According to harmonic transition-state theory on rev-vdW-DF2, the reaction RhF6* → RhF5* + F* on Rh(111) precovered with 9.9 O per nm² (1.01 nm² cell) (remark: this method missed its lab check on clean surfaces' barriers; the barrier may be too high, as the path starts above the reactants' lowest state; the layer rearranges into a higher form than its reference, and a lower one may exist; the search may have missed a lower arrangement of the layer; any barrier to entering the layer is left out; no saddle was found on the path; may be too fast, as any rise to the separated fragments isn't counted) has a log10 of the reaction probability per collision from the gas (300 °C, if the layer doesn't block it) of 0.0.

According to hybrid DFT (HSE06), a Ge dangling-bond centre with two Ge and one Si neighbours near the interface of SiO2 and relaxed Si0.25Ge0.75(001) (0.5 Å into the Si0.25Ge0.75 from interface 2, total charge 0, reaction: Ge-H + H2O → Ge-OH + H2) (remark: one path at one site in one model; the products have a lower arrangement; not checked against measurements) has an energy of the final state relative to the neutral passivated site alone and H2O in the gas of 1.00 eV.

At the r2SCAN+rVV10 level, the band of the Al-O stretch of O bonded to three Al and Hf (mixed with the Al-O stretch of OH bonded to Al; one mode per cell) at the reacting site after the step O-H* + HfCl4 → O-HfCl3* + HCl on OH-terminated α-Al2O3(1-102) with 4.1 terminal OH nm⁻² and 4.1 bridging OH nm⁻² (1.2 nm² surface cell) (remark: the product may have lower forms; less sure, as it couples to atoms that were held) shows a share of the named motion in the band of 25 %.

According to RPBE, GB diffusion of N in the Σ5 (210)[001] symmetric tilt GB of fcc Cu (remark: the same calculation in r2SCAN missed its lab check) has an energy of the substitutional N above the most stable state of N there of 0.41 eV and an energy of the interstitial N above the most stable state of N there of 0.00 eV.

According to r2SCAN with HSE06 band edges, a Na-for-Ge substitution (NaGe) in zincblende GeSi (F-43m) has a transition level above valence band (+1/0) of 0.27 eV and a transition level below conduction band (+1/0) of 0.82 eV.

At the r2SCAN+rVV10 level, the band of the Ge-O stretch of OH bonded to Ge (4 modes per cell) at the reacting site before the step O-H* + HfCl4 → O-HfCl3* + HCl on Ge(100)-(2×1), with one OH and one H on each dimer, and every OH on the same side of the row (1.3 nm² cell) shows a harmonic wavenumber of the band's lowest mode of 641 cm-1 and a harmonic wavenumber of the band's highest mode of 660 cm-1.

According to rev-vdW-DF2 with HSE06 band edges, a Pb-for-Ga substitution (PbGa) in Ga3AlP4 (P-43m) (ordered compound, μ_i set to the pure elements) (remark: not checked against measurements) has a formation energy with Fermi level in mid gap of 2.22 eV and a most stable charge with Fermi level in mid gap of 1 e.

At the LAK with a full core hole on r2SCAN geometries level, an O atom (neighbours Ga at 1.90 Å (which has 5 O), Ga at 2.00 Å (5 O), In at 2.08 Å (6 O), In at 2.20 Å (6 O)) in amorphous indium-gallium oxide (1:1 In:Ga) (melt-quench model no. 6, without defects, 1 eV smearing, energy calibration from the experimental ZnO peak position) (remark: not checked against measurements; a learned potential made the glass) shows a peak cross-section of the O K-edge absorption (1st of 3 peaks) of 1.35 Mb, a peak cross-section of the O K-edge absorption (2nd of 3 peaks) of 0.68 Mb and a peak cross-section of the O K-edge absorption (3rd of 3 peaks) of 0.48 Mb.

At the r2SCAN+rVV10 level, one Pt atom on free-standing monolayer 1H-MoS2 with two S vacancies, one in each face and as close as they can be, at 4% biaxial tension (remark: this method missed its lab check) shows a binding energy (at its deepest site, against the free atom, positive if bound) of 6.03 eV, an energy relative to bulk Pt (at its deepest site) of 0.08 eV and an energy relative to an adatom on the pristine sheet (at its deepest site) of -2.63 eV.

According to DD-PBE0 on HSE06 geometries, a Fe-for-Si substitution (FeSi) in 3C-silicon carbide (3C polytype, charge -1, spin 5/2, about Td symmetry, nucleus: Si with 4 C at 1.88 to 1.89 Å, 4.35 Å from the atom with the most spin, mean of 6 alike) has a net spin on the atom (in its Voronoi cell) of 0.000 electrons.

At the r2SCAN+rVV10 level, the band of the antisymmetric N-H stretch of NH2 bonded to Si (one mode per cell) at the reacting site after the step N-H* + HfBr4 → N-HfBr3* + HBr on β-Si3N4(0001) (NH2: 6.0 nm⁻², NH: 6.0 nm⁻²) (1.5 nm² surface cell) (remark: the product may have lower forms) shows a mean length of the stretching bonds of 1.012 Å and a Cartesian force constant between the bond's two atoms (along the bond) of 41.7 eV/Å².

At the DFT (r2SCAN) level, sodium chloride (NaCl) (Fm-3m) (under uniaxial tension along [110], all other stress components relaxed) shows a stiffness of the softest long-wavelength acoustic wave (at 18.1% tensile strain) of 3.3 GPa and a stiffness of the softest long-wavelength acoustic wave (at 20% tensile strain) of 2.4 GPa.

According to rev-vdW-DF2//r2SCAN+rVV10, the etch step *Ta + *F → TaF(g) (the Ta is an adatom, and takes F from the terrace) on Ta(110) at a terrace loading of 0.8 F/nm² (1.23 nm² supercell) (remark: not checked against measurements; a higher saddle may lie on the way; its electronic state is in doubt) has an activation barrier of 0.73 eV, a reverse barrier (from the adsorbed products) of 0.70 eV and an overall barrier (largest rise from any state to a later one, desorption included) of 6.03 eV.

At the rev-vdW-DF2 with spin-orbit coupling level, 6L WSe2 (AbA BcB AbA BcB CaC AbA) (atomic planes listed from the bottom, A/B/C for anions and a/b/c for cations) (remark: not checked against measurements) shows a mean electrostatic potential at layer 2's atoms minus layer 1's (from the bottom) of -40.4 mV, a mean electrostatic potential at layer 3's atoms minus layer 2's (from the bottom) of 49.5 mV, a mean electrostatic potential at layer 4's atoms minus layer 3's (from the bottom) of -51.4 mV, a mean electrostatic potential at layer 5's atoms minus layer 4's (from the bottom) of -53.1 mV and a mean electrostatic potential at layer 6's atoms minus layer 5's (from the bottom) of -61.5 mV.

According to PBE0-D3(BJ)//ωB97X-D3(BJ), the gas-phase ligand exchange Ru(acac)2(CO)2 + BH3 → RuH(acac)(CO)2 + BH2OC(CH3)(CHC(CH3)(O)) (acac: acetylacetonate) (remark: not checked against measurements) has a reaction enthalpy at 298 K of -131.1 kJ/mol.

At the HISS level, N on O's site near the interface of amorphous HfO2 on amorphous InGaZn4O7 (6.7 Å into the amorphous InGaZn4O7 from interface 1) (remark: one site in one model; shallow levels aren't counted; includes a wider rearrangement of the stack; a more oxidized form may be more stable; its depth differs with its charge) shows a stable charge with the Fermi level at the VBM of amorphous InGaZn4O7 of 5 e.

According to hybrid DFT (HSE06), a Nb-for-Ga substitution (NbGa) in GaAl3P4 (P-43m) (atomically ordered alloy) (remark: less sure for a partly filled d or f shell; a charge may not be stable) has a transition level above valence band (+2/+1) of 0.27 eV and a transition level below conduction band (+2/+1) of 2.03 eV.

At the DFT (LDA) level, a bilayer of α-In2Se3-type In2S3 (fourfold side down) on α-In2Se3-type In2S3 (fourfold side up) sliding from AcBbA BcCaB to AcBbA CaAbC stacking (at +4% biaxial strain, sites lettered from the bottom, anions in capitals) (remark: not checked against measurements; a change to the β form may be easier than sliding) shows a sliding barrier of 31.48 meV per unit cell and a sliding barrier per area of 2.298 meV/Å².

At the RPBE//rev-vdW-DF2 level, *CH3CH → *CH3 + *CH on the Al-terminated (10-11) facet of Ni2Al3 shows an activation barrier from the adsorbed reactant of 1.69 eV.

According to r2SCAN+rVV10, the band of the twist of CH2 bonded to C and Ir (mixed with the wag of CH2 bonded to C and Ir; wag of CH2 bonded to two C; one mode per cell) at the reacting site after the step Ru(EtCp)2 → C14H17Ru* + H* (Ru(EtCp)2 dissociates at a C-H bond of an ethyl's CH3) on clean Ir(111) (1.0 nm² surface cell) (remark: the product may have lower forms) has a share of the named motion in the band of 39 %.

According to hybrid DFT (HSE06), a Na-for-Ga substitution (NaGa) in cubic gallium arsenide (charge -1, spin 1/2, about C3v symmetry, nucleus: Ga with 4 As at 2.44 to 2.46 Å, 2.44 Å from the atom with the most spin, mean of 3 alike) (remark: the isotropic part lacks core polarization) has an isotropic ⁶⁹Ga hyperfine coupling a of -55.3 MHz and an axial ⁶⁹Ga hyperfine coupling b (A∥ = a + 2b) of -2.13 MHz.

At the PBE0-D3(BJ) on r2SCAN+rVV10 geometries level, the reaction Ge-S + HCl → Ge-Cl + H-S of one molecule with one Ge-S bond in amorphous GeS2 network (for one 2.14 Å Ge–S bond selected for low product energy, attacked Ge coordinated by 3 S, leaving S by 2 Ge, Ge–S–Ge angle 104°) (remark: a learned potential made the glass; the molecule splits at another bond first; the attacked bond doesn't fully break) shows a calculated gap of the cell at Γ (in the product) of 2.95 eV.

At the DFT-PBEsol level, cleavage on the (001) plane of FePd (P4/mmm) (L10 structure, cut between atomic planes 1.86 Å apart, with Fe outermost on one side and Pd on the other) shows a traction (at a rigid opening of 1.4 Å) of 17.7 GPa, a traction (at a rigid opening of 1.9 Å) of 9.77 GPa, a traction (at a rigid opening of 2.6 Å) of 3.67 GPa and a traction (at a rigid opening of 3.6 Å) of 0.64 GPa.

According to optB86b-vdW, a bilayer of boron phosphide on WSSe (S-W-Se from the bottom) in AbA Ba stacking (site order bottom to top, uppercase = anion, coherently strained layers) (remark: not checked against measurements) has an electrostatic potential step (vacuum above minus below) of 784.0 mV, an interlayer shear mode of rigid layers of 12.5 cm-1 and an interlayer breathing mode of rigid layers of 51.9 cm-1.

According to DFT (LDA), zinc blende Al0.75Sc0.25N with Zn on 8.33% of the cation sites and Zr on 8.33% of the cation sites (stress-free, one quasi-random Al28Sc12Zr4Zn4N48 cell) (remark: the same calculation in HSE06 missed its lab check) has a calculated band gap (counting any defect levels) of 1.91 eV.

According to r2SCAN+rVV10, the band of the Si-O stretch of OH bonded to Si (the higher in wavenumber of 2 such; 2 modes per cell) at the reacting site after the step O-H* + SiMe3(NC4H8) → O-SiMe2(NC4H8)* + CH4 on amorphous SiO2 with a surface OH density of 4.1 nm⁻² (1.5 nm² surface cell) (remark: one small patch, and a learned potential made the glass; the product may have lower forms) has a mean length of the stretching bonds of 1.605 Å, a Cartesian force constant between the bond's two atoms (along the bond) of 29.3 eV/Å² and a share of the named motion in the band of 73 %.

According to DFT-PBEsol, randomly distributed Pd_Mo substitutional defects in molybdenum (Mo) (Im-3m) (12.0 for every 100 atomic sites of the perfect crystal) has a shortest distance from Pd to the nearest Pd of 2.71 Å, a shortest distance from Pd to the nearest Mo of 2.64 Å and a shortest distance from Mo to the nearest Mo of 2.53 Å.

At the r2SCAN+rVV10 level, a surface W atom (bonded to 10 W, and to 2 C of the adsorbate; 0.1 Å below the adsorbate-free surface's top heavy atom) beside intact adsorbed hexafluorobutadiene on bare W(110) (coverage 0.88 per nm²) (remark: at best metastable, as a reacted form is lower) shows a shortest bond length W-W of 2.64 Å, a longest bond length W-W of 3.19 Å, a shortest bond length W-C (to the adsorbate) of 2.21 Å and a longest bond length W-C (to the adsorbate) of 2.31 Å.

At the r2SCAN + Kubo-Greenwood on PBEsol geometries level, randomly placed Re atoms on Al sites in Al (Fm-3m) (12.0 per 100 lattice sites, atoms at rest, averaged over directions) shows a residual resistivity of 93.9 μΩ cm and a residual resistivity per defect concentration of 7.8 μΩ cm per % of sites.

According to PBEsol on HSE06 geometries, a pair made of a Na-for-Sr substitution and a Sc-for-Ti substitution (NaSr–ScTi) in tetragonal strontium titanate (I4/mcm) (charge -1, spin 1/2, about C1 symmetry, nucleus: O with 2 Ti at 1.90 to 2.08 Å and 2 Sr at 2.64 to 2.67 Å, 2.6 Å from the atom with the most spin) (remark: this charge is never the stable one; some of the distortion may be the host's own) has an isotropic ¹⁷O hyperfine coupling a of -8.78 MHz, an axial ¹⁷O hyperfine coupling b (A∥ = a + 2b) of -19.5 MHz, a quadrupole coupling eQVzz/h of ¹⁷O of -2.05 MHz and a net spin on the atom (in its Voronoi cell) of 0.128 electrons.

At the r2SCAN+rVV10 level, the band of the rock of SiH2 bonded to C and Si (mixed with the motion of the slab's own bonds; one mode per cell) at the reacting site after the step SiH3CH3(g) → SiH2CH3* + H* (at the two atoms of one dimer (bare Si and bare Si)) on clean, 2×1-reconstructed (001) face of silicon (2.4 nm² surface cell) (remark: not checked against measurements; the product may have lower forms) shows an infrared intensity (per cell, field normal to the surface) of 0.3 km/mol.

At the DFT (r2SCAN) level, Ir on Li's site in ferroelectric LiNbO3 (R3c) shows a distance from the Ir atom to its nearest neighbour, O (charge +6) of 1.85 Å, a displacement of the Ir atom from the lattice site (charge +6) of 0.18 Å, a distance from the Ir atom to its nearest neighbour, O (charge +5) of 1.91 Å, a displacement of the Ir atom from the lattice site (charge +5) of 0.18 Å, a distance from the Ir atom to its nearest neighbour, O (charge +4) of 1.90 Å and a displacement of the Ir atom from the lattice site (charge +4) of 0.19 Å.